First-principles data

| compound | system | functional | remark | Ga 2p3/2 CLS relative to the substrate component [eV] |
|---|---|---|---|---|
| bare a-InGaZnO$_{4}$ | surface Ga atom (bonded to 3 O, and to N of the adsorbate; 1.8 Å below the adsorbate-free surface's top heavy atom) beside reacted Ta(NMe2)5 (split into C8H24N4Ta (on Ga and O) and C2H6N (on Ga)), 0.86 nm⁻² coverage | HSE06 ΔSCF on r2SCAN+rVV10 geometries | its lab check passed, but had no case like this; one small patch, and a learned potential made the glass; other products may be lower | -0.32 |